DFT results

We ran r2SCAN+rVV10 on anatase TiO2 with 1 Lu for Ti and 1 F for O in 8 formula units (lowest arrangement found, stress-free, space group Cmm2) (remark: not checked against measurements) and found that its effective coordination number (ECoN) of Lu is 5.8, its max. Lu displacement from ideal site is 0.03 Å, its max. O displacement from ideal site is 0.33 Å and its max. F displacement from ideal site is 0.56 Å.

When NdLuO3 with the perovskite structure (stress-free, space group Pnma) is calculated with r2SCAN+rVV10 (remark: not checked against measurements), the effective coordination number (ECoN) of Lu is 6, the max. Lu displacement from ideal site is 0.00 Å and the max. O displacement from ideal site is 0.78 Å.

We ran r2SCAN+rVV10 on polar orthorhombic (Pca21) HfO2 with Lu on 12.5% of the cation sites and Nb on 12.5% of the cation sites (stress-free, one quasi-random Hf24Lu4Nb4O64 cell) and found that its Lu effective coordination number is 6.7, its mean bond length around Lu is 2.222 Å, its Hf effective coordination number is 6.7, its mean bond length around Hf is 2.131 Å, its Nb effective coordination number is 6.4 and its mean bond length around Nb is 2.039 Å.

When tetragonal P42/nmc HfO2 with Lu substituting 6.25% of the cation sites and charge-compensating vacancies on 1.56% of the O sites (stress-free, one quasi-random Hf30Lu2O63 cell) is calculated with r2SCAN+rVV10, the Lu effective coordination number is 7.6, the mean bond length around Lu is 2.280 Å, the Hf effective coordination number is 6.7, the mean bond length around Hf is 2.142 Å, the O effective coordination number is 3.4 and the mean bond length around O is 2.149 Å.

When P21/c ZrO2 with 6.25% of the cations replaced by Lu, charge-balanced by O vacancies at 1.56% site concentration (clamped to the polar phase's (001) plane at 0% biaxial strain, in its own lowest orientation, one quasi-random Zr30Lu2O63 cell) is calculated with r2SCAN+rVV10, the Lu effective coordination number is 6.3, the mean bond length around Lu is 2.205 Å, the Zr effective coordination number is 6.6, the mean bond length around Zr is 2.139 Å, the O effective coordination number is 3.4 and the mean bond length around O is 2.142 Å.

When vacancy-compensated Lu-doped Pca2₁ HfO2, Lu on 18.8% of cation sites and vacancies on 4.69% of O sites (stress-free, one quasi-random Hf26Lu6O61 cell) is calculated with r2SCAN+rVV10 (remark: the polar phase is strongly distorted; a more distorted form of the stress-free polar phase is lower), the Lu effective coordination number is 6.8, the mean bond length around Lu is 2.247 Å, the Hf effective coordination number is 6.5, the mean bond length around Hf is 2.126 Å, the O effective coordination number is 3.4 and the mean bond length around O is 2.143 Å.

We ran r2SCAN+rVV10 on P21/c ZrO2 with 6.25% of the cations replaced by Lu, charge-balanced by O vacancies at 1.56% site concentration (stress-free, one quasi-random Zr30Lu2O63 cell) and found that its Lu effective coordination number is 6.3, its mean bond length around Lu is 2.205 Å, its Zr effective coordination number is 6.6, its mean bond length around Zr is 2.140 Å, its O effective coordination number is 3.4 and its mean bond length around O is 2.144 Å.

When the polar Pca2₁ phase of Hf0.5Zr0.5O2 with 6.25 cat.% Lu and 6.25 cat.% Ta (stress-free, one quasi-random Hf14Zr14Lu2Ta2O64 cell) is calculated with r2SCAN+rVV10, the Lu effective coordination number is 6.8, the mean bond length around Lu is 2.226 Å, the Hf effective coordination number is 6.7, the mean bond length around Hf is 2.132 Å, the Zr effective coordination number is 6.8 and the mean bond length around Zr is 2.145 Å.

We ran r2SCAN+rVV10 on P21/c ZrO2 with 12.5% of the cations replaced by Lu, charge-balanced by O vacancies at 3.12% site concentration (stress-free, one quasi-random Zr28Lu4O62 cell) and found that its Lu effective coordination number is 6.5, its mean bond length around Lu is 2.222 Å, its Zr effective coordination number is 6.5, its mean bond length around Zr is 2.136 Å, its O effective coordination number is 3.4 and its mean bond length around O is 2.145 Å.

When monoclinic (P21/c) Hf0.5Zr0.5O2 with Lu on 6.25% of the cation sites and compensating vacancies on 1.56% of the O sites (clamped to the polar phase's (111) plane at 0% biaxial strain, in its own lowest orientation, one quasi-random Hf15Zr15Lu2O63 cell) is calculated with r2SCAN+rVV10 (remark: the monoclinic phase is strongly distorted), the Lu effective coordination number is 6.1, the mean bond length around Lu is 2.220 Å, the Hf effective coordination number is 6.2, the mean bond length around Hf is 2.113 Å, the Zr effective coordination number is 6.2 and the mean bond length around Zr is 2.132 Å.

We ran r2SCAN+rVV10 on ZrO2 in the antipolar Pbca structure, dual-substituted on the cation sublattice with 3.12% Lu and 3.12% Ta (stress-free, one quasi-random Zr30LuTaO64 cell) and found that its Lu effective coordination number is 6.9, its mean bond length around Lu is 2.234 Å, its Zr effective coordination number is 6.8, its mean bond length around Zr is 2.149 Å, its Ta effective coordination number is 6.7 and its mean bond length around Ta is 2.051 Å.

When the polar Pca2₁ phase of ZrO2 with 6.25 cat.% Lu and 6.25 cat.% Ta (stress-free, one quasi-random Zr28Lu2Ta2O64 cell) is calculated with r2SCAN+rVV10, the Lu effective coordination number is 6.8, the mean bond length around Lu is 2.229 Å, the Zr effective coordination number is 6.7, the mean bond length around Zr is 2.146 Å, the Ta effective coordination number is 6.6 and the mean bond length around Ta is 2.045 Å.

When the polar Pca2₁ phase of HfO2 with 3.12 cat.% Lu and 3.12 cat.% Nb (stress-free, one quasi-random Hf30LuNbO64 cell) is calculated with r2SCAN+rVV10, the Lu effective coordination number is 6.8, the mean bond length around Lu is 2.225 Å, the Hf effective coordination number is 6.8, the mean bond length around Hf is 2.131 Å, the Nb effective coordination number is 6.5 and the mean bond length around Nb is 2.045 Å.

When LaLuO3 with the perovskite structure ((001) film at -3% biaxial strain, space group P21/m) is calculated with r2SCAN+rVV10 (remark: not checked against measurements), the effective coordination number (ECoN) of Lu is 5.9, the max. Lu displacement from ideal site is 0.00 Å and the max. O displacement from ideal site is 0.75 Å.

When ZrO2, tetragonal, S.G. P42/nmc, cation sites 12.5% Lu and 12.5% Ta (stress-free, one quasi-random Zr24Lu4Ta4O64 cell) is calculated with r2SCAN+rVV10, the Lu effective coordination number is 7.6, the mean bond length around Lu is 2.278 Å, the Zr effective coordination number is 6.8, the mean bond length around Zr is 2.156 Å, the Ta effective coordination number is 4.8 and the mean bond length around Ta is 1.948 Å.